Be + Nb system (two neutral atoms in free space), lowest state found, E(AB) − E(A) − E(B) by scalar-relativistic MP2 (remark: not checked against measurements) → interaction potential at an internuclear distance of 0.8 Å 84.90 eV, interaction potential at an internuclear distance of 0.9 Å 52.61 eV, interaction potential at an internuclear distance of 1 Å 32.52 eV, interaction potential at an internuclear distance of 1.1 Å 20.31 eV, interaction potential at an internuclear distance of 1.2 Å 13.07 eV, interaction potential at an internuclear distance of 1.3 Å 8.833 eV
amorphous InGaZnO4 of low density (4.75 g/cm³), In atom (bonded to 5 O at 2.12 to 2.31 Å), defect-free, quenched sample 4 by DFT (r2SCAN) (remark: such values missed their lab check, which had only other elements; a learned potential made the glass) → indium-115 quadrupolar coupling C_Q -174 MHz, electric field gradient asymmetry parameter 0.62
gaseous Al(NCO), name: (isocyanato)aluminium by r2SCAN-D4//ωB97X-D3(BJ) (remark: not checked against measurements) → vertical ionization energy 9.05 eV, adiabatic ionization energy (AIE) 8.84 eV
bare W(110), reaction Hf(NMe2)4 → C8H23HfN4* + H* (by C-H scission; Hf(NMe2)4 = tetrakis(dimethylamido)hafnium) at a full inhibitor layer of butylphosphonic acid (bound by BuPO3H2 → PC4H10O3* + ½ H2; 5.4 per nm²), 1.48 nm² cell, gas at 10 Pa by transition-state theory on optB88-vdW//r2SCAN+rVV10 (remark: not checked against measurements; a structure isn't fully relaxed; from a constrained structure, not a true saddle; with estimated vibrations) → log10 of the surface reaction rate constant relative to the adsorbed state, k in s⁻¹, T = 250 °C -76.2
In-Zn-O in the amorphous phase (In:Zn at. ratio 1:3), O atom (bonded to 4 Zn; 3.62 Å from the defect) at interstitial H (charge +1; as a hydroxyl; nearest metals Zn at 2.5 Å, Zn at 2.5 Å, Zn at 2.6 Å, Zn at 2.6 Å and Zn at 2.6 Å) by LAK on r2SCAN geometries (remark: such values missed their lab check; a learned potential made the glass; includes a lasting rearrangement of the glass; the sign means little, as η is near 1) → ¹⁷O QCC (C_Q) 2.77 MHz
silyl-transfer reaction IrH(CO)₄ + SiH₄ → Ir(SiH₃)(CO)₄ + H₂ in the gas phase by r2SCAN-D4//ωB97X-D3(BJ) (remark: not checked against measurements) → ΔrH(298 K) -26.3 kJ mol⁻¹
Si(110), with one H on each top Si atom, Mo atom (in ClMoO2; bonded to 2 O and Cl, and to Si of the surface) of the adsorbed product of the step Si-H* + MoO2Cl2 → Si-MoO2Cl* + HCl, coverage 0.80 per nm² by HSE06 ΔSCF on r2SCAN+rVV10 geometries (remark: not checked against measurements; the product may have lower forms; less sure, as electrons probably drifted into a level that the hole pulls down; less sure for a transition metal in a compound) → ΔBE(Mo 3d5/2) vs. Mo bonded to 2 O and 2 Cl in MoO₂Cl₂(g) -4.20 eV
hexagonal gallium mononitride, fluorine–vacancy complex (Fᵢ–Vac_{Ga}), charge -1, spin 1/2, about C1 symmetry, nucleus: Ga with 4 N at 1.93 to 1.95 Å, 1.93 Å from the atom with the most spin by hybrid DFT (HSE06) (remark: the isotropic part lacks core polarization) → isotropic hyperfine parameter a(⁶⁹Ga) -96.3 MHz, anisotropic part (A∥ − a_iso)/2 of the ⁶⁹Ga hyperfine interaction 3.31 MHz
WC-type molybdenum monophosphide, structure optimized with r2SCAN by DFT (PBEsol) → ⟨vF⟩ 6.72 ×10⁵ m/s
electron-attachment-induced fragmentation of vapor-phase ReI₅ into ReI₄⁻ and neutral I by PBE0-D3(BJ)//ωB97X-D3(BJ) (remark: not checked against measurements) → thermochemical reaction threshold ΔE(0 K) -1.79 eV
gas-phase reaction Y(dmp)3 → Y(dmp)2 + dmp, dmp: 3-dimethylaminopropyl by PBE0-D3(BJ) (remark: not checked against measurements; the functionals disagree widely) → bond dissociation enthalpy, ΔH_298 319.6 kJ mol⁻¹, ΔS_rxn at 298 K and 1 bar 233 J/(mol K)
gas-phase silylation Nb((CH3)3CN)(N(CH3)2)3 + SiH4 → Nb((CH3)3CN)(N(CH3)2)2(SiH3) + HN(CH3)2 by transition-state theory with Eckart tunneling on PBE0-D3(BJ)//ωB97X-D3(BJ) (remark: not checked against measurements) → log₁₀[k∞(100 °C)/(cm³ molec⁻¹ s⁻¹)] -26.0, log₁₀[k∞(200 °C)/(cm³ molec⁻¹ s⁻¹)] -23.0, log₁₀[k∞(300 °C)/(cm³ molec⁻¹ s⁻¹)] -21.1, log₁₀[k∞(400 °C)/(cm³ molec⁻¹ s⁻¹)] -19.7